Computed values

We ran DFT-r2SCAN on DyB2C2 in P4/mbm, tetragonal and found that its mean net atomic charge of Dy from Bader analysis is 1.79 e, its mean net atomic charge of B from Bader analysis is 1.73 e and its mean net atomic charge of C from Bader analysis is -2.62 e.
We ran DFT-r2SCAN on SrCF in C2/m and found that its B/G ratio is 3.13, its longitudinal sound velocity is 4.69 km/s, its transverse wave speed cT is 2.22 km/s, its Debye velocity is 2.50 km/s, its Debye temperature is 285 K and its κL,min is 0.75 W m⁻¹ K⁻¹.